crystal	symmetry	method	μ_0M [T]	spin polarization at E_F [%]
BaY3Ru	P63/mmc	DFT-r2SCAN	0.040	21
Mn₃₁Si₁₂	P321	DFT-r2SCAN	0.050	4